DFT results

formula; system; theory; remark; result
α-cristobalite SiO2(101) slab with 4.9 single Si–OH groups per square nanometer of surface; reaction O-H* + TiCp(NMe2)3 → O-Ti(C5H5)(NMe2)2* + HNMe2 (first ligand exchange), periodic cell with a 1.63 nm² cross section; r2SCAN+rVV10; -; "zero-point correction to the adsorption energy of the unreacted molecule 0.00 eV; ZPE contribution to ΔE_rxn (separated products relative to separated reactants) 0.01 eV"
orthorhombic Hf0.5Zr0.5O2 sandwiched between two TiN(111) electrodes with 5.6 extra O/nm²; "O atom (bonded to 2 Zr at 2.14 to 2.18 Å and 2 Hf at 2.18 to 2.19 Å; 2.8 Å from the defect's centre; 4.3 Å into the orthorhombic Hf0.5Zr0.5O2 from the electrode's outer plane that the polarization points towards) at an O vacancy (1.5 Å outside the electrode's outer plane that the polarization points towards) in a stack"; r2SCAN ΔSCF; "atoms' shifts narrowly missed their lab check; one small model of the interface; the oxide has a head-to-head domain wall; includes a wider rearrangement of the stack; atoms move off their sites; the oxide's binding energies are probably too high"; O 1s BE (vs. EF, calibrated to one measured line) 531.71 eV
reaction Ru(dmbd)(CO)3* → Ru(dmbd)(CO)2* + CO* on Ru(0001) precovered with 3.8 NH per nm²; 1.59 nm² cell, dmbd: 2,3-dimethylbutadiene; optB88-vdW//rev-vdW-DF2; "the same calculation in rev-vdW-DF2 missed its lab check on clean surfaces' barriers; a ligand is bound by another atom than usual"; forward activation barrier from the adsorbed reactant 0.24 eV
3R-like WSi2N4 homobilayer with the stacking sequence AbBcBbA BcCaCcB; layers pressed together at 8 GPa, registry given from bottom to top, anions as capital letters; HSE06 on r2SCAN+rVV10 geometries; not checked against measurements; average electrostatic potential at the top-layer atoms relative to the bottom-layer atoms 329.0 mV
an extra Si atom in amorphous W64B20N16; relaxed from the largest voids, mean over sites; RPBE on r2SCAN geometries; "not checked against measurements; a learned potential made the glass"; solution energy relative to bulk Si 0.05 eV
the reaction TiCl4* → TiCl3* + Cl* on Si-terminated C54-TiSi2(111) precovered with 17.6 H per nm²; 1.36 nm² cell; harmonic transition-state theory on optB88-vdW//rev-vdW-DF2; "the same calculation in rev-vdW-DF2 missed its lab check on clean surfaces' barriers; the surface itself rearranges; the layer has a lower arrangement that the search missed; the barrier may be too high, as the path starts above the reactants' lowest state; the search may have missed a lower arrangement of the layer; may include a further rebuilding of the surface; may be too fast, as any rise to the separated fragments isn't counted"; "log10 of the rate constant of the forward reaction in s⁻¹ at 200 °C 3.7; log10 of the rate constant of the forward reaction in s⁻¹ at 300 °C 5.2; log10 of the rate constant of the forward reaction in s⁻¹ at 400 °C 6.3"
monoclinic zirconia; C_i, spin state with total moment 1 μB for defect charge +3 and 0 μB for defect charge +2, metastable form of the defect at charge +2; HSE06; "one charge is never the lowest (negative U); such energies were too low in their lab check"; "vertical photoluminescence energy for electron capture at charge +3 0.99 eV; vertical photoionisation energy for electron release from charge state +2 4.53 eV"
TiO2 in the rutile structure with 4 P in place of Ti and 1 vacant Ti site for every 12 formula units; most stable configuration found, fully relaxed cell, C2 symmetry, parent rutile axes a ≤ b, monodomain response at 0 K and fixed strain; r2SCAN+rVV10 with PBEsol's Born charges and ε∞; "this method missed its lab check; the rutile cell is partly reconstructed; undoped rutile TiO2 comes out much too soft"; "avg. static dielectric constant κ 20.9; static κ along the a axis 20.1; static permittivity in the b direction 21.4; static relative permittivity along the c axis 21.1"